Simulation summary

compound; symmetry; system; method; remark; electron effective mass [mₑ]
HgTeCl; P-1; -; r2SCAN+D3(BJ)+SOC; -; 0.21
AlGaInO₆Sc; R3; -; PBEsol; -; 0.33
CaMgN₁₂; F222; -; HLE16; -; 1.03
InAl5SbAs5; Pmm2; -; r²SCAN; -; 0.32
GaInSe₂; Pmma; sheet, 2 layers; r2SCAN+D3(BJ); -; 0.17
Pb₃S₂Se; Immm; -; r²SCAN; doubtful; 0.17
Zr2Pt2GaSb; I-42d; -; PBEsol; doubtful; 0.93
CuGd₃O₆; P-1; -; PBEsol; doubtful; 2.46
Br₆CaPb₂; C2/m; sheet, 1 layer; MS1; -; 0.49
In₄S₃Se; P1; -; rev-vdW-DF2; -; 0.27
ZrTeHI; R3m; sheet, 1 layer; r2SCAN-L; -; 1.38
BiSbTe₃; Pmn2₁; sheet, 1 layer; r2SCAN+D3(BJ); -; 0.13
Hf₂SSe₃; P2₁/m; -; TASK; doubtful; 0.56
Cl₃Pb; Fm-3m; -; HSE06; -; 0.24
STe₅; P1; -; HSE06+D3(BJ); -; 0.11
BeCuGaSe₃; Cm; -; PBEsol; -; 0.11